Calculated properties

At the r2SCAN+rVV10 shifted to the HSE06 gap level, monoclinic Pb3In2Br8 in C2/m shows a static refractive index n(0) of 2.17, a high-frequency relative permittivity of 4.71, a n(589 nm) of 2.31, an optical birefringence (λ → ∞) of 0.073, a Δn at 589 nm of 0.117 and a Vd of 10.
At the r2SCAN shifted to the HSE06 gap level, trigonal AgNpTiO6 in P-31c shows a static refractive index n(0) of 2.59, a high-frequency relative permittivity of 6.71, a n(589 nm) of 3.16, an optical birefringence (λ → ∞) of 0.299, a Δn at 589 nm of 0.298 and a direct optical absorption onset E_onset at 1 μm⁻¹ of 1.95 eV.
At the r2SCAN shifted to the HSE06 gap level, rhombohedral Sr2Eu(PO4)2 in R-3m shows a static refractive index n(0) of 1.71, a high-frequency relative permittivity of 2.93, a n(589 nm) of 1.73, an optical birefringence (λ → ∞) of 0.002, a Δn at 589 nm of 0.000 and a Vd of 54.
According to r2SCAN shifted to the HSE06 gap, monoclinic PdPO4·H2O in C2/c has a static refractive index n(0) of 2.08, a high-frequency relative permittivity of 4.33, a n(589 nm) of 2.25, an optical birefringence (λ → ∞) of 0.102, a Δn at 589 nm of 0.240 and a Vd of 5.6.
At the r2SCAN+rVV10 shifted to the HSE06 gap level, tetragonal Cs2Hg6S7 in P42nm shows a static refractive index n(0) of 2.53, a high-frequency relative permittivity of 6.41, a n(589 nm) of 2.80, an optical birefringence (λ → ∞) of 0.088, a Δn at 589 nm of 0.002 and a direct optical absorption onset E_onset at 1 μm⁻¹ of 1.58 eV.
At the r2SCAN shifted to the HSE06 gap level, YbO2 in C2/m shows a static refractive index n(0) of 1.93, a high-frequency relative permittivity of 3.71, a n(589 nm) of 1.96, an optical birefringence (λ → ∞) of 0.129, a Δn at 589 nm of 0.136 and a Vd of 39.
According to r2SCAN shifted to the HSE06 gap, Ba2SrY2Cu2PtO10 in C2/m has a static refractive index n(0) of 2.03, a high-frequency relative permittivity of 4.13, a n(589 nm) of 2.08, an optical birefringence (λ → ∞) of 0.106, a Δn at 589 nm of 0.126 and a Vd of 30.
In experiments on PbTe (Fm-3m), the refractive index is 5.7 (infrared) and the electronic permittivity is 32.8. According to r2SCAN shifted to the HSE06 gap with spin–orbit coupling, orthorhombic PbTe in Cmcm has a static refractive index n(0) of 5.03, a high-frequency relative permittivity of 25.3, a n(589 nm) of 4.65, an optical birefringence (λ → ∞) of 1.529, a Δn at 589 nm of 0.436 and a direct optical absorption onset E_onset at 1 μm⁻¹ of 0.72 eV.
According to r2SCAN+rVV10 shifted to the HSE06 gap, rhombohedral RbKAuI in R3m has a static refractive index n(0) of 1.94, a high-frequency relative permittivity of 3.75, a n(589 nm) of 2.06, an optical birefringence (λ → ∞) of 0.005, a Δn at 589 nm of 0.018 and a Vd of 9.6.
According to r2SCAN+U shifted to the HSE06 gap, triclinic Cu3Mn2F12·12H2O in P-1 has a static refractive index n(0) of 1.50, a high-frequency relative permittivity of 2.26, a n(589 nm) of 1.52, an optical birefringence (λ → ∞) of 0.068, a Δn at 589 nm of 0.081 and a Vd of 40.
At the r2SCAN+rVV10 shifted to the HSE06 gap level, orthorhombic SbI2Cl in Imm2 shows a static refractive index n(0) of 2.56, a high-frequency relative permittivity of 6.55, a n(589 nm) of 2.92, an optical birefringence (λ → ∞) of 0.622, a Δn at 589 nm of 0.862 and a direct optical absorption onset E_onset at 1 μm⁻¹ of 2.55 eV.
According to r2SCAN+rVV10 shifted to the HSE06 gap, triclinic C14H19NO4 in P-1 has a static refractive index n(0) of 1.70, a high-frequency relative permittivity of 2.90, a n(589 nm) of 1.74, an optical birefringence (λ → ∞) of 0.231, a Δn at 589 nm of 0.270 and a Vd of 28.
At the r2SCAN shifted to the HSE06 gap level, tetragonal Li6RuN4 in P42/nmc shows a static refractive index n(0) of 2.56, a high-frequency relative permittivity of 6.56, a n(589 nm) of 3.88, an optical birefringence (λ → ∞) of 0.315, a Δn at 589 nm of 0.713 and a direct optical absorption onset E_onset at 1 μm⁻¹ of 1.81 eV.
In experiments on VF3 (R-3c), the refractive index is 1.536 (at 589 nm, middle principal value). According to r2SCAN+U shifted to the HSE06 gap, VF3 in P21/c has a static refractive index n(0) of 1.62, a high-frequency relative permittivity of 2.63, a n(589 nm) of 1.68, an optical birefringence (λ → ∞) of 0.022, a Δn at 589 nm of 0.025 and a Vd of 11.
At the r2SCAN shifted to the HSE06 gap level, monoclinic Na3AlCr2S6 in C2/m shows a static refractive index n(0) of 2.45, a high-frequency relative permittivity of 6.02, a n(589 nm) of 2.65, an optical birefringence (λ → ∞) of 0.216, a Δn at 589 nm of 0.305 and a Vd of 7.9.
According to r2SCAN shifted to the HSE06 gap, CaYO2(O2) in Cm has a static refractive index n(0) of 1.84, a high-frequency relative permittivity of 3.40, a n(589 nm) of 1.96, an optical birefringence (λ → ∞) of 0.197, a Δn at 589 nm of 0.256 and a direct optical absorption onset E_onset at 1 μm⁻¹ of 2.43 eV.
At the r2SCAN shifted to the HSE06 gap level, trigonal MgGeIrO6 in P-31c shows a static refractive index n(0) of 2.79, a high-frequency relative permittivity of 7.79, a n(589 nm) of 3.92, an optical birefringence (λ → ∞) of 0.512, a Δn at 589 nm of 1.105 and a direct optical absorption onset E_onset at 1 μm⁻¹ of 1.63 eV.
According to r2SCAN shifted to the HSE06 gap, monoclinic Sr2ZnWO6 in P21/c has a static refractive index n(0) of 2.08, a high-frequency relative permittivity of 4.33, a n(589 nm) of 2.14, an optical birefringence (λ → ∞) of 0.008, a Δn at 589 nm of 0.008 and a Vd of 28.
At the r2SCAN shifted to the HSE06 gap level, CuPt-ordered Ga2AsP shows a static refractive index n(0) of 3.11, a high-frequency relative permittivity of 9.66, a n(589 nm) of 3.55, an optical birefringence (λ → ∞) of 0.002, a Δn at 589 nm of 0.024 and a direct optical absorption onset E_onset at 1 μm⁻¹ of 2.09 eV.
According to r2SCAN+rVV10 shifted to the HSE06 gap, monoclinic YInI6 in C2 has a static refractive index n(0) of 2.20, a high-frequency relative permittivity of 4.84, a n(589 nm) of 2.37, an optical birefringence (λ → ∞) of 0.051, a Δn at 589 nm of 0.095 and a direct optical absorption onset E_onset at 1 μm⁻¹ of 2.59 eV.
At the r2SCAN+U shifted to the HSE06 gap level, Li2CoMn(PO4)2 in P21/m shows a static refractive index n(0) of 1.68, a high-frequency relative permittivity of 2.82, a n(589 nm) of 1.70, an optical birefringence (λ → ∞) of 0.008, a Δn at 589 nm of 0.007 and a Vd of 64.
According to r2SCAN+rVV10 shifted to the HSE06 gap, triclinic CuS2Cl6 in P-1 has a static refractive index n(0) of 2.12, a high-frequency relative permittivity of 4.52, a n(589 nm) of 2.73, an optical birefringence (λ → ∞) of 0.438, a Δn at 589 nm of 1.135 and a direct optical absorption onset E_onset at 1 μm⁻¹ of 2.15 eV.
According to r2SCAN shifted to the HSE06 gap, Na2NpSnS4 in P2/m has a static refractive index n(0) of 2.66, a high-frequency relative permittivity of 7.09, a n(589 nm) of 2.67, an optical birefringence (λ → ∞) of 0.533, a Δn at 589 nm of 0.320 and a direct optical absorption onset E_onset at 1 μm⁻¹ of 1.31 eV.
According to r2SCAN shifted to the HSE06 gap, Ba3As2O6 in P-1 has a static refractive index n(0) of 1.88, a high-frequency relative permittivity of 3.54, a n(589 nm) of 1.92, an optical birefringence (λ → ∞) of 0.036, a Δn at 589 nm of 0.041 and a Vd of 32.